According to r²SCAN-D4/SMD//B3LYP-D4, the aqueous reaction of water with the SiGe model cluster GeH$_3$-SiH$_3$ that breaks the Ge–Si bond (3 further explicit waters, in pure water, direct path with no adduct) (remark: this method missed its lab check; in ωB97M-V/SMD it lies below a neighboring minimum, so is no barrier from that side) has a free energy at 25 °C of the second activated complex (2 hydrogen transfers) relative to the sum of the individual reactant free energies of 163.2 kJ mol⁻¹.
According to ωB97M-V/SMD//B3LYP-D4, the aqueous cleavage of the Si-O bond of SiF3-OAs(OH)2 (a cluster model of arsenic-doped oxide) by water (3 further explicit waters, in pure water, associative path) (remark: this method missed its lab check; in ωB97M-V/SMD it lies below a neighboring minimum, so is no barrier from that side) has a relative free energy of the second transition structure (H transfer) at 25 °C, with the sum of the isolated reactants set to zero of 13.8 kJ mol⁻¹ and a ΔG(separated reactants → H-transfer TS3) at 25 °C of 19.0 kJ mol⁻¹.
According to ωB97M-V/C-PCM//B3LYP-D4, H$_2$SO$_4$-assisted hydrolysis of the Si–O bond in the SiO$_2$ cluster model Si(OH)$_3$-OSiH$_3$ in aqueous solution (3 further explicit waters, etchant at 1 mol/L, its parts already together, associative path) (remark: this method missed its lab check; in ωB97M-V/SMD it lies below a neighboring minimum, so is no barrier from that side) has a relative free energy of the second transition structure (H transfer) at 25 °C, with the sum of the isolated reactants set to zero of 67.8 kJ mol⁻¹ and a Gibbs free energy of TS3 (Si-O bond cleavage) relative to the separated reactants at 25 °C of 69.5 kJ mol⁻¹.
According to ωB97M-V/C-PCM//B3LYP-D4, aqueous-phase B–O cleavage of the borosilicate glass model B(OH)$_2$–OSi(OH)$_3$ by the HF/H$_3$O⁺ combination (3 further explicit waters, etchant at 1 mol/L, its parts already together, associative path) (remark: this method missed its lab check; in ωB97M-V/SMD it lies below a neighboring minimum, so is no barrier from that side) has a relative free energy of the second transition structure (H transfer) at 25 °C, with the sum of the isolated reactants set to zero of 9.2 kJ mol⁻¹.
At the ωB97M-V/C-PCM//B3LYP-D4 level, the aqueous cleavage of the Si-Si bond of SiF-Si at a corner of a ten-atom cage cut from silicon and capped with H, as on a (111) face (a cluster model of silicon) by OH⁻ (3 further explicit waters, etchant at 1 mol/L, associative path) (remark: this method missed its lab check; no saddle was found, so a constrained structure stands in for it) shows a ΔG(TS2, Si–Si cleavage) vs. separated reactants at 25 °C of -6.5 kJ mol⁻¹.
According to r²SCAN-D4/SMD//B3LYP-D4, the cleavage of the Si–Ge bond by aqueous F⁻ in the SiH$_2$(GeH$_3$)-GeH$_3$ cluster model of SiGe (3 further explicit waters, etchant at 1 mol/L, associative path) (remark: this method missed its lab check; no saddle was found, so a constrained structure stands in for it) has a ΔG of TS2 vs. separated reactants (Si–Ge cleavage, 25 °C) of 77.7 kJ mol⁻¹ and a ΔG‡ for Si-O bond formation via TS3 measured from the separated reactants at 25 °C of 78.8 kJ mol⁻¹.
At the ωB97M-V/SMD//B3LYP-D4 level, SiH$_2$(SiH$_3$)-SiH$_3$ + OH⁻ + N(CH$_3$)$_4$⁺ (aqueous Si–Si cleavage, Si cluster model) (3 further explicit waters, etchant at 1 mol/L, its parts already together, associative path) (remark: this method missed its lab check; no saddle was found, so a constrained structure stands in for it) shows a ΔG(TS2, Si–Si cleavage) vs. separated reactants at 25 °C of 44.5 kJ mol⁻¹.
At the r²SCAN-D4/SMD//B3LYP-D4 level, the aqueous oxidation of the Si-Sb bond of SiH2(OH)-SbH2 (a cluster model of antimony-doped silicon) by peracetic acid (3 further explicit waters, etchant at 1 mol/L, multistep oxidation) (remark: this method missed its lab check; in ωB97M-V/SMD it lies below a neighboring minimum, so is no barrier from that side) shows a relative free energy of the second transition structure (H transfer) at 25 °C, with the sum of the isolated reactants set to zero of -230.5 kJ mol⁻¹.